When an N atom (in C6H18N3Sn; bonded to 2 C and Sn, and to Hf of the surface) of the adsorbed product of the step O-H* + Sn(NMe2)4 → O-Sn(NMe2)3* + HNMe2 on hydroxylated monoclinic HfO2(001), with 7.6 bridging OH per nm² (coverage 0.95 per nm²) is calculated with PBEsol ΔSCF on r²SCAN+rVV10 geometries (remark: not checked against measurements; the product may have lower forms), the N 1s binding energy shift with respect to N bound to 2 C and one Sn in gas-phase TDMASn is -0.19 eV. We ran PBEsol ΔSCF on r²SCAN+rVV10 geometries on an N atom (in C9H17N2Zr; bonded to 2 C and Zr; N-C 1.44 to 1.45 Å, N-Zr 2.05 Å) of reacted ZrCp(NMe2)3 (split into C9H17N2Zr (on O) and C2H6N (on Si)) on dried amorphous SiO<sub>2</sub> substrate with exposed, strained silicon sites and 1.4 × 10¹⁴ free OH groups per cm² (coverage 0.69 per nm²) (remark: not checked against measurements; one small patch, and a learned potential made the glass; the surface is metastable, as it has a lower form; other products may be lower) and found that its ΔBE(N 1s) relative to N bound to 2 C and Zr in CpZr(NMe2)3 vapor is 0.30 eV. When an N atom (bonded to 1 H at 1.01 Å and 2 Si at 1.71 to 1.75 Å; 5.1 Å from the defect's centre; 2.9 Å into the amorphous Si3N4 from the interface) at an N vacancy (charge 0; spin moment 1 μB; 5.8 Å into the amorphous Si3N4 from the interface) in a stack of SiO<sub>2</sub>/Si<sub>3</sub>N<sub>4</sub> interface is calculated with r²SCAN ΔSCF on HSE06 geometries (remark: atoms' shifts narrowly missed their lab check; one small model of the interface; the mean of any spin-split line; atoms move off their sites), the N 1s BE shift vs. the same atom without the defect is 0.12 eV. We ran HSE06 ΔSCF on r²SCAN geometries on nitrogen replacing arsenic next to silicon replacing gallium in zincblende GaAs [F-43m] (charge -1, atom: N with 1 Si at 1.72 Å and 2 Ga at 1.96 to 1.97 Å, part of the defect) (remark: such values missed their lab check; one k-point can split like atoms by about 0.3 eV) and found that its ΔE<sub>B</sub>(N 1s) relative to N_As (q = 0) is -1.22 eV. When zirconium replacing aluminum in 2H-AlN (charge +1, atom: N with 3 Al at 1.89 to 1.91 Å and 1 Zr at 2.04 Å, 2.0 Å from the defect) is calculated with r²SCAN ΔSCF (remark: such values missed their lab check), the N 1s core-level shift relative to the perfect crystal is 0.54 eV, the initial-state contribution to the N 1s core-level shift relative to the perfect crystal is 0.75 eV and the screening contribution to the N 1s binding-energy shift with respect to the pristine crystal is -0.21 eV. We ran PBEsol ΔSCF on r²SCAN+rVV10 geometries on an N atom (in C8H24N4Ta; bonded to 2 C and Ta; accepting an H bond from N; one of 4 alike) of the adsorbed product of the step N-H* + Ta(NMe2)5 → N-Ta(NMe2)4* + HNMe2 on NH<sub>2</sub>- and NH-covered beta-phase Si<sub>3</sub>N<sub>4</sub>(0001) (6.0 and 6.0 per nm², respectively) (coverage 0.67 per nm²) (remark: not checked against measurements; the product may have lower forms) and found that its core-level N 1s binding-energy shift (relative to N bonded to 2 C and Ta in gaseous Ta(NMe2)5, the mean over its unlike such atoms) is -1.23 eV. We ran PBEsol ΔSCF on r²SCAN geometries on an N atom (bonded to 1 Al at 2.02 Å, 4 Ti at 2.14 to 2.23 Å and 1 Hf at 2.33 Å; bonded to the added Al; in the electrode's outer plane against the amorphous HfO2) at Al on Ti's site (in the electrode's outer plane against the amorphous HfO2) in a stack of a-HfO<sub>2</sub> and a-SiO<sub>2</sub> between two TiN(001) electrodes (+1.7 O/nm²) (remark: atoms' shifts narrowly missed their lab check; one small model of the interface) and found that its N 1s BE shift vs. the same atom without the defect is -0.23 eV, its N 1s chemical shift due to initial-state effects, relative to the same atom in the defect-free system is -0.32 eV and its contribution of final-state screening to the nitrogen 1s XPS shift compared with the same atom without the defect is 0.09 eV. When an N atom (bonded to 1 Si at 1.91 Å and 3 Ga at 1.97 to 2.17 Å; 5.1 Å from the defect's centre; 0.6 Å into the Al0.25Ga0.75N from the interface at the N face (000-1) of Al0.25Ga0.75N) at an N vacancy (charge +3; 2.3 Å into the amorphous Si3N4 from the interface at the N face (000-1) of Al0.25Ga0.75N) in a stack of Si3N4 on the polar faces of Al0.25Ga0.75N is calculated with HSE06 ΔSCF (remark: atoms' shifts narrowly missed their lab check; one small model of the interface; includes a wider rearrangement of the stack), the N 1s BE shift vs. the same atom without the defect is 2.17 eV.